Calculated properties

1. (CH3)2NNH2 on acac-precovered Rh(111) (1.9 acac/nm²), 1.57 nm² cell, acac: acetylacetonate: r2SCAN+rVV10//rev-vdW-DF2 (remark: the same calculation in rev-vdW-DF2 missed its lab check on clean surfaces; the slab's lower magnetic state isn't used) adsorption energy (negative if bound) -2.03 eV
2. chd adsorbed on Mo(110) precovered with 2.3 (Cp) per nm², 1.75 nm² cell, chd: 1,3-cyclohexadiene: r2SCAN+rVV10//rev-vdW-DF2 (remark: the same calculation in rev-vdW-DF2 missed its lab check on clean surfaces) adsorption energy (negative if bound) -2.49 eV
3. Zn(C2H5)2 adsorbed on Ir(111) precovered with 6.8 Cl per nm², 1.03 nm² cell: rev-vdW-DF2 (remark: this method missed its lab check on clean surfaces; an adsorbed state may be short-lived; it may split as it lands) adsorption energy (negative if bound) -1.21 eV, change in adsorption energy from the clean surface (positive if weaker) 0.66 eV
4. Zn adatom on Ru(0001) precovered with 15.7 Zn atoms per nm², 1.02 nm² cell: optB88-vdW//rev-vdW-DF2 (remark: the same calculation in rev-vdW-DF2 missed its lab check on clean surfaces) adsorption energy (negative if bound) -0.53 eV, change in adsorption energy from the clean surface (positive if weaker) 1.06 eV
5. TaF5 on clean monoclinic ZrO2(-111), coverage 0.75 per nm², intact: HSE06-D3//r2SCAN+rVV10 (remark: not checked against measurements; counts from the monomer, though the vapour can be largely dimers) adsorption energy (negative if bound) -3.52 eV
6. C2H4 on clean monoclinic HfO2(001), coverage 0.95 per nm², intact: rev-vdW-DF2//r2SCAN+rVV10 (remark: the surface is metastable, as it has a lower form; a bond of the surface opens) adsorption energy (negative if bound) -0.93 eV
7. PH3 on GaN(10-10) with full NH2 coverage of the top Ga atoms and full H coverage of the top N atoms (one per atom), coverage 1.01 per nm², intact: r2SCAN+rVV10 (remark: not checked against measurements) adsorption energy (negative if bound) -0.27 eV